Relaxed structures from a DFT study of B on Ga's site at the Sb core of the 90° Shockley partial in GaSb (F-43m)

They can include metastable forms and reference structures, such as a clean host or a free molecule. Learned potentials proposed many of the starting structures, and made any amorphous part.

The defect in the dipole's cell (BGa287Sb288, charge -2), relaxed in r2SCAN:
576
Lattice="21.2393 -21.3152 0.0118 23.7565 21.3152 -0.032 0 0 17.3492" pbc="T T T"
Sb 22.12 -18.211 0.026
Ga 24.594 -17.317 0.02
Sb 24.485 -14.661 0.013
Sb 16.98 -14.631 0.019
Ga 19.486 -13.747 0.018
Ga 26.949 -13.732 0.004
Sb 11.879 -11.119 0.021
Sb 19.444 -11.085 0.014
Sb 26.905 -11.095 -0.001
Ga 21.951 -10.206 0.007
Sb 21.975 -7.547 0.007
Ga 31.876 -6.764 0.004
Ga 24.481 -6.659 0
Ga 9.299 -6.631 0.022
Ga 16.976 -6.646 0.003
Sb 31.892 -4.153 0.012
Sb 9.206 -3.964 0.025
Sb 17.098 -3.984 -0.004
Sb 24.589 -4.002 -0.002
Sb 39.119 -3.988 0.008
Ga 4.137 -3.112 0.026
Ga 19.65 -3.105 0.001
Ga 27.094 -3.106 -0.008
Ga 34.297 -3.102 0.04
Sb 20.007 -0.456 0.001
Sb 41.206 -0.445 -0.005
Ga 30.076 0.318 -0.001
Ga 1.223 0.444 0.048
Ga 38.646 0.455 0.006
Sb 30.508 2.979 -0.01
Sb 22.867 3.105 -0.003
Sb 38.362 3.115 0.025
Sb 15.522 3.237 0
Ga 33.17 3.693 0.006
Ga 25.403 3.996 -0.002
Ga 40.86 4.025 0.002
Ga 18 4.064 0.001
Sb 33.141 6.453 -0.005
Sb 18.067 6.698 0.002
Sb 25.511 6.657 -0.003
Ga 28.041 7.524 -0.001
Ga 35.628 7.492 -0.003
Ga 20.552 7.577 -0.005
Sb 20.566 10.227 -0.001
Sb 28.068 10.192 -0.002
Ga 15.599 11.07 0.017
Ga 23.057 11.114 -0.006
Ga 30.592 11.065 0.01
Sb 15.555 13.707 0.048
Sb 30.556 13.742 -0.001
Sb 23.009 13.771 -0.005
Ga 18.001 14.667 -0.004
Ga 25.506 14.651 -0.007
Sb 25.395 17.31 -0.009
Ga 20.344 18.217 -0.001
Sb 3.766 -0.454 0.11
Ga 8.597 0.426 0.086
Ga 14.947 0.679 0.344
Ga 12.659 0.665 1.344
Sb 13.221 -3.864 2.008
Sb 11.883 3.158 2.026
Sb 30.628 -11.094 2.14
Ga 13.167 -6.555 2.099
Ga 30.715 -3.155 2.146
Ga 15.852 -3.045 2.145
Sb 31.328 -0.607 2.111
Ga 26.245 0.45 2.121
Ga 42.474 0.471 2.135
Ga 29.254 3.94 2.149
Ga 7.033 4.053 2.127
Ga 14.293 4.154 2.134
Ga 9.42 7.595 2.097
Sb 18.389 -18.187 2.197
Ga 20.876 -17.298 2.196
Sb 20.752 -14.644 2.185
Sb 28.193 -14.623 2.156
Ga 23.242 -13.762 2.179
Ga 15.7 -13.747 2.192
Sb 15.671 -11.073 2.178
Sb 23.192 -11.109 2.174
Ga 33.129 -10.274 2.157
Ga 10.623 -10.181 2.192
Ga 18.19 -10.186 2.186
Ga 25.679 -10.216 2.172
Sb 33.104 -7.655 2.158
Sb 25.692 -7.57 2.169
Sb 10.63 -7.479 2.184
Sb 18.215 -7.519 2.191
Ga 28.182 -6.699 2.156
Ga 35.542 -6.687 2.206
Ga 20.741 -6.647 2.18
Sb 28.253 -4.061 2.153
Sb 5.449 -3.981 2.203
Sb 20.86 -3.987 2.187
Sb 35.47 -4.041 2.223
Ga 23.388 -3.09 2.17
Ga 37.91 -3.115 2.205
Ga 7.955 -3.028 2.238
Sb 37.522 -0.476 2.234
Sb 16.41 -0.429 2.246
Sb 23.701 -0.44 2.169
Ga 18.904 0.451 2.204
Sb 34.521 2.994 2.242
Sb 4.598 3.097 2.179
Sb 19.155 3.108 2.172
Sb 26.661 3.093 2.154
Ga 21.655 4.004 2.169
Ga 37.028 3.978 2.19
Sb 29.313 6.615 2.157
Sb 36.945 6.648 2.171
Sb 21.767 6.663 2.164
Sb 14.354 6.764 2.165
Ga 31.879 7.423 2.166
Ga 16.847 7.578 2.171
Ga 24.271 7.558 2.164
Sb 31.884 10.141 2.164
Sb 16.846 10.213 2.179
Sb 24.303 10.22 2.165
Ga 19.318 11.119 2.162
Ga 26.813 11.104 2.164
Sb 19.264 13.77 2.156
Sb 26.781 13.77 2.165
Ga 21.744 14.653 2.161
Ga 29.293 14.666 2.169
Sb 21.623 17.306 2.153
Ga 24.098 18.196 2.153
Sb 23.747 20.855 2.156
Ga 34.916 0.34 2.258
Ga 5.078 0.451 2.262
Sb 7.67 -0.363 2.424
Sb 12.666 -0.379 3.877
Ga 29.945 0.353 4.125
Ga 12.072 -2.976 4.231
Ga 10.676 4.109 4.226
Sb 24.484 -14.659 4.349
Ga 26.961 -13.768 4.34
Sb 19.455 -11.088 4.349
Sb 26.907 -11.123 4.336
Ga 14.394 -10.157 4.338
Ga 21.96 -10.208 4.345
Ga 29.388 -10.248 4.317
Sb 21.987 -7.55 4.343
Sb 29.378 -7.621 4.323
Sb 14.406 -7.463 4.31
Ga 31.875 -6.828 4.326
Ga 24.488 -6.654 4.337
Sb 31.86 -4.225 4.285
Sb 24.602 -4 4.335
Sb 39.182 -4.031 4.341
Ga 27.108 -3.11 4.318
Sb 27.418 -0.465 4.29
Sb 41.348 -0.441 4.334
Ga 1.226 0.452 4.338
Ga 38.845 0.489 4.284
Sb 30.488 2.992 4.316
Sb 15.441 3.105 4.278
Sb 22.879 3.11 4.335
Sb 38.373 3.123 4.349
Sb 8.209 3.226 4.33
Ga 17.929 3.992 4.334
Ga 25.417 3.999 4.319
Ga 40.87 4.03 4.337
Sb 18.037 6.649 4.336
Sb 10.66 6.738 4.25
Sb 25.526 6.666 4.326
Ga 20.526 7.548 4.33
Ga 28.058 7.544 4.319
Ga 35.638 7.505 4.342
Ga 13.133 7.608 4.334
Sb 13.119 10.229 4.335
Sb 20.551 10.204 4.326
Sb 28.093 10.22 4.327
Ga 15.602 11.096 4.338
Ga 23.043 11.097 4.333
Ga 30.624 11.108 4.322
Sb 15.565 13.733 4.343
Sb 22.997 13.755 4.33
Sb 30.621 13.806 4.326
Ga 18.031 14.638 4.335
Ga 25.492 14.638 4.33
Sb 25.37 17.296 4.326
Ga 20.391 18.21 4.33
Sb 22.129 -18.205 4.364
Ga 24.605 -17.31 4.361
Sb 16.997 -14.628 4.357
Ga 19.5 -13.747 4.357
Sb 11.882 -11.109 4.362
Ga 16.953 -6.604 4.359
Ga 9.382 -6.509 4.361
Sb 17.04 -3.931 4.369
Sb 9.405 -3.796 4.366
Ga 34.272 -3.251 4.449
Ga 4.102 -3.126 4.358
Ga 19.615 -3.081 4.353
Sb 3.743 -0.464 4.359
Sb 19.979 -0.433 4.433
Ga 15.153 0.432 4.395
Ga 22.526 0.459 4.374
Ga 33.135 3.785 4.398
Sb 33.127 6.512 4.368
Sb 33.924 -0.639 4.727
Ga 8.784 0.657 4.7
Ga 11.068 0.649 5.702
Sb 31.252 -0.619 6.201
Ga 30.786 -3.209 6.441
Sb 11.823 3.14 6.374
Ga 9.431 7.578 6.44
Sb 18.385 -18.192 6.543
Ga 20.875 -17.301 6.538
Sb 20.756 -14.643 6.529
Sb 28.191 -14.615 6.524
Ga 23.248 -13.76 6.523
Ga 15.708 -13.743 6.52
Sb 15.675 -11.071 6.503
Sb 23.199 -11.102 6.517
Sb 30.633 -11.101 6.483
Ga 10.623 -10.173 6.527
Ga 18.196 -10.193 6.515
Ga 25.688 -10.207 6.503
Ga 33.118 -10.238 6.515
Sb 25.707 -7.556 6.505
Sb 33.108 -7.616 6.516
Sb 10.628 -7.475 6.529
Sb 18.227 -7.531 6.509
Ga 35.587 -6.758 6.546
Ga 20.751 -6.652 6.51
Ga 28.203 -6.683 6.492
Ga 13.162 -6.552 6.5
Sb 5.418 -4.018 6.518
Sb 20.874 -3.995 6.506
Sb 28.286 -4.039 6.487
Sb 13.209 -3.86 6.489
Ga 7.911 -3.057 6.514
Ga 23.403 -3.096 6.505
Ga 37.956 -3.138 6.504
Sb 37.743 -0.473 6.457
Sb 23.768 -0.449 6.515
Ga 26.293 0.463 6.481
Ga 42.56 0.472 6.499
Sb 4.596 3.109 6.521
Sb 19.132 3.1 6.508
Sb 26.652 3.109 6.49
Ga 14.309 4.01 6.464
Ga 21.647 3.997 6.499
Ga 29.226 3.961 6.458
Ga 37.052 3.978 6.531
Ga 7.043 4.064 6.527
Sb 29.303 6.635 6.49
Sb 14.333 6.66 6.482
Sb 21.76 6.661 6.501
Sb 36.958 6.65 6.51
Ga 24.271 7.545 6.496
Ga 31.847 7.497 6.502
Ga 16.814 7.554 6.496
Sb 16.829 10.2 6.504
Sb 24.299 10.208 6.5
Sb 31.871 10.189 6.502
Ga 19.317 11.083 6.497
Ga 26.81 11.086 6.498
Sb 19.278 13.73 6.491
Sb 26.767 13.75 6.498
Ga 21.751 14.646 6.502
Ga 29.278 14.632 6.493
Sb 21.643 17.302 6.5
Ga 24.118 18.2 6.504
Sb 23.841 20.868 6.515
Sb 35.546 -4.131 6.574
Ga 15.804 -3.002 6.561
Sb 7.324 -0.439 6.621
Ga 4.839 0.443 6.572
Ga 18.673 0.458 6.591
Sb 34.549 3.003 6.598
Sb 16.069 -0.342 6.744
Ga 35.249 0.401 6.776
Sb 11.062 -0.413 8.213
Ga 30.18 0.414 8.511
Sb 14.44 -7.515 8.645
Ga 11.699 -3.007 8.56
Sb 27.572 -0.456 8.597
Ga 38.892 0.429 8.626
Sb 30.495 3.065 8.625
Ga 10.689 4.089 8.561
Sb 10.65 6.716 8.608
Ga 13.133 7.565 8.646
Sb 22.131 -18.208 8.71
Ga 24.603 -17.309 8.7
Sb 24.496 -14.651 8.691
Sb 16.981 -14.634 8.696
Ga 19.489 -13.747 8.697
Ga 26.96 -13.715 8.681
Sb 11.881 -11.101 8.699
Sb 19.447 -11.084 8.69
Sb 26.923 -11.074 8.675
Ga 14.403 -10.194 8.675
Ga 21.957 -10.201 8.684
Ga 29.414 -10.2 8.65
Sb 29.426 -7.556 8.662
Sb 21.986 -7.54 8.684
Ga 31.917 -6.688 8.675
Ga 9.295 -6.629 8.699
Ga 16.978 -6.642 8.68
Ga 24.495 -6.648 8.675
Sb 39.191 -4.082 8.655
Sb 9.2 -3.963 8.702
Sb 17.1 -3.981 8.673
Sb 24.619 -3.989 8.673
Sb 31.959 -4.042 8.665
Ga 4.136 -3.118 8.708
Ga 19.652 -3.1 8.679
Ga 27.138 -3.093 8.656
Sb 20.022 -0.453 8.679
Sb 41.384 -0.458 8.671
Ga 22.545 0.46 8.663
Sb 8.272 3.106 8.665
Sb 22.874 3.11 8.67
Sb 38.362 3.065 8.693
Sb 15.523 3.236 8.674
Ga 33.097 3.885 8.695
Ga 25.412 3.998 8.664
Ga 40.852 4.02 8.684
Ga 17.999 4.071 8.672
Sb 33.113 6.58 8.675
Sb 18.065 6.707 8.668
Sb 25.514 6.659 8.67
Ga 28.047 7.519 8.669
Ga 35.635 7.517 8.671
Ga 20.552 7.583 8.672
Sb 13.122 10.192 8.652
Sb 20.564 10.232 8.677
Sb 28.068 10.188 8.672
Ga 15.604 11.067 8.682
Ga 23.058 11.111 8.671
Ga 30.591 11.061 8.683
Sb 15.571 13.701 8.709
Sb 30.553 13.739 8.674
Sb 23.009 13.767 8.675
Ga 18.042 14.596 8.661
Ga 25.506 14.648 8.674
Sb 25.393 17.306 8.677
Ga 20.39 18.19 8.671
Ga 34.461 -3.258 8.813
Sb 3.778 -0.458 8.805
Ga 1.242 0.447 8.762
Ga 8.588 0.425 8.763
Ga 14.943 0.678 9.018
Sb 34.987 -0.681 9.258
Ga 12.655 0.664 10.018
Sb 37.562 -0.641 10.642
Sb 13.219 -3.863 10.682
Sb 11.883 3.156 10.7
Sb 28.194 -14.622 10.832
Sb 23.203 -11.098 10.849
Sb 30.626 -11.093 10.816
Ga 33.123 -10.271 10.829
Ga 25.692 -10.197 10.847
Sb 33.103 -7.646 10.831
Sb 25.717 -7.545 10.843
Ga 28.213 -6.66 10.83
Ga 13.166 -6.554 10.775
Sb 28.311 -4.007 10.831
Ga 37.988 -3.249 10.841
Ga 23.398 -3.088 10.84
Ga 30.813 -3.142 10.847
Ga 15.85 -3.043 10.82
Sb 31.128 -0.49 10.801
Sb 23.75 -0.44 10.834
Ga 26.32 0.449 10.789
Sb 19.157 3.114 10.843
Sb 26.662 3.097 10.829
Ga 29.246 3.933 10.84
Ga 36.942 3.857 10.842
Ga 21.66 4.009 10.843
Ga 7.036 4.054 10.804
Ga 14.294 4.151 10.806
Sb 29.312 6.613 10.838
Sb 36.891 6.567 10.835
Sb 21.767 6.668 10.842
Sb 14.356 6.759 10.838
Ga 9.42 7.595 10.772
Ga 16.848 7.576 10.842
Ga 24.274 7.556 10.842
Sb 16.848 10.208 10.85
Sb 24.302 10.218 10.844
Ga 26.815 11.096 10.844
Sb 26.78 13.763 10.846
Ga 21.745 14.647 10.847
Ga 29.292 14.659 10.849
Ga 24.096 18.193 10.845
Sb 18.392 -18.195 10.874
Ga 20.88 -17.297 10.874
Sb 20.754 -14.642 10.863
Ga 15.658 -13.796 10.863
Ga 23.247 -13.755 10.855
Sb 15.651 -11.106 10.852
Ga 10.621 -10.178 10.874
Ga 18.174 -10.206 10.86
Sb 10.628 -7.476 10.861
Sb 18.209 -7.532 10.865
Ga 35.579 -6.806 10.922
Ga 20.738 -6.653 10.854
Sb 5.447 -3.986 10.884
Sb 20.866 -3.989 10.858
Ga 7.952 -3.029 10.917
Sb 16.412 -0.428 10.917
Ga 18.904 0.455 10.874
Ga 42.466 0.462 10.882
Sb 34.309 3.008 10.916
Sb 4.602 3.097 10.858
Ga 31.865 7.45 10.882
Sb 31.877 10.159 10.856
Ga 19.32 11.115 10.85
Sb 19.264 13.764 10.86
Sb 21.621 17.299 10.852
Sb 23.745 20.852 10.872
Sb 35.555 -4.184 11.002
Ga 5.08 0.45 10.953
Sb 7.671 -0.365 11.106
Ga 33.605 0.437 11.205
Sb 12.668 -0.38 12.55
Ga 12.073 -2.976 12.906
Ga 10.677 4.105 12.9
Sb 10.659 6.733 12.923
Sb 22.133 -18.206 13.041
Ga 24.608 -17.306 13.036
Sb 16.968 -14.658 13.027
Sb 24.487 -14.655 13.024
Ga 19.478 -13.765 13.028
Ga 26.964 -13.761 13.014
Sb 11.879 -11.126 13.035
Sb 19.444 -11.103 13.022
Sb 26.913 -11.113 13.01
Ga 14.387 -10.169 13.011
Ga 21.952 -10.215 13.017
Ga 29.394 -10.231 12.991
Sb 21.984 -7.555 13.014
Sb 29.39 -7.597 13
Sb 14.404 -7.472 12.983
Ga 31.887 -6.794 12.998
Ga 24.487 -6.654 13.009
Ga 16.949 -6.609 13.031
Ga 9.382 -6.51 13.039
Sb 31.903 -4.173 13.004
Sb 24.607 -3.999 13.004
Sb 17.038 -3.935 13.039
Sb 9.406 -3.798 13.042
Ga 4.099 -3.127 13.04
Ga 19.613 -3.081 13.021
Ga 27.115 -3.105 12.999
Sb 3.735 -0.466 13.049
Sb 27.434 -0.46 13.001
Sb 41.141 -0.456 12.989
Ga 1.216 0.449 13.044
Ga 29.965 0.383 13.006
Ga 38.519 0.426 13.006
Ga 22.539 0.455 13.033
Sb 30.472 3.018 13.038
Sb 15.443 3.104 12.951
Sb 22.883 3.107 13.009
Sb 38.325 3.089 12.997
Sb 8.211 3.223 13.005
Ga 17.93 3.994 13.007
Ga 25.422 3.993 13.007
Ga 40.841 3.997 12.994
Sb 18.037 6.65 13.011
Sb 25.528 6.66 13.005
Ga 20.525 7.55 13.011
Ga 28.062 7.529 13.011
Ga 35.626 7.483 13.017
Ga 13.132 7.601 13.004
Sb 13.117 10.22 13.003
Sb 20.548 10.207 13.015
Sb 28.094 10.209 13.008
Ga 15.614 11.045 13.029
Ga 23.041 11.098 13.013
Ga 30.621 11.108 13.017
Sb 22.993 13.756 13.017
Sb 30.62 13.805 13.01
Ga 18.018 14.649 13.039
Ga 25.489 14.636 13.011
Sb 25.366 17.293 13.012
Ga 20.361 18.215 13.018
Sb 39.148 -4.011 13.081
Sb 19.985 -0.434 13.095
Ga 15.154 0.432 13.066
Sb 33.115 6.511 13.085
Sb 15.582 13.669 13.063
Ga 34.331 -3.227 13.165
Ga 33.117 3.785 13.159
Ga 8.792 0.655 13.376
Sb 33.932 -0.61 13.657
Ga 11.075 0.65 14.377
Sb 11.826 3.14 15.049
Sb 31.258 -0.635 15.087
Ga 14.31 4.01 15.137
Ga 9.427 7.57 15.111
Sb 18.365 -18.197 15.203
Ga 20.862 -17.309 15.203
Sb 20.744 -14.651 15.199
Sb 28.188 -14.62 15.197
Ga 15.682 -13.776 15.194
Ga 23.239 -13.767 15.194
Sb 15.662 -11.096 15.174
Sb 23.192 -11.109 15.188
Sb 30.624 -11.112 15.154
Ga 33.11 -10.259 15.179
Ga 10.622 -10.183 15.202
Ga 18.183 -10.209 15.187
Ga 25.681 -10.212 15.176
Sb 25.698 -7.562 15.178
Sb 33.084 -7.642 15.186
Sb 10.629 -7.484 15.202
Sb 18.218 -7.543 15.18
Ga 35.563 -6.803 15.231
Ga 20.743 -6.66 15.181
Ga 28.191 -6.685 15.17
Ga 13.162 -6.557 15.172
Sb 5.422 -4.018 15.193
Sb 20.866 -4.001 15.173
Sb 28.263 -4.041 15.173
Sb 13.21 -3.864 15.161
Ga 30.763 -3.237 15.172
Ga 7.915 -3.057 15.189
Ga 23.393 -3.102 15.172
Ga 37.825 -3.071 15.212
Ga 15.805 -3.003 15.232
Sb 23.747 -0.455 15.186
Sb 37.297 -0.398 15.219
Ga 4.852 0.444 15.245
Ga 26.263 0.458 15.177
Ga 42.411 0.453 15.164
Sb 34.618 2.713 15.243
Sb 4.598 3.107 15.195
Sb 19.131 3.098 15.181
Sb 26.649 3.101 15.183
Ga 29.228 3.944 15.202
Ga 37.024 3.918 15.198
Ga 21.646 3.991 15.173
Ga 7.044 4.061 15.2
Sb 29.307 6.621 15.188
Sb 36.928 6.6 15.181
Sb 14.333 6.659 15.155
Sb 21.76 6.655 15.175
Ga 16.818 7.539 15.181
Ga 24.269 7.542 15.173
Ga 31.854 7.478 15.222
Sb 16.834 10.182 15.2
Sb 24.299 10.204 15.176
Sb 31.872 10.175 15.193
Ga 19.309 11.098 15.185
Ga 26.81 11.083 15.174
Sb 26.77 13.747 15.173
Sb 19.261 13.752 15.195
Ga 29.278 14.635 15.171
Ga 21.737 14.659 15.183
Sb 21.618 17.318 15.187
Ga 24.098 18.207 15.181
Sb 23.744 20.867 15.18
Sb 35.485 -4.185 15.3
Sb 7.333 -0.44 15.296
Ga 18.674 0.456 15.257
Sb 16.069 -0.343 15.415
B 35.098 0.366 15.363
Sb 11.07 -0.414 16.886
Ga 11.704 -3.008 17.233
Sb 33.944 -0.469 17.23
Ga 10.69 4.089 17.235
Ga 14.4 -10.202 17.345
Ga 29.393 -10.232 17.323
Sb 29.388 -7.6 17.336
Sb 14.438 -7.521 17.317
Sb 27.485 -0.471 17.312
Ga 22.524 0.457 17.334
Sb 8.273 3.106 17.339
Sb 10.65 6.716 17.281
Ga 13.134 7.565 17.319
Sb 13.119 10.191 17.324
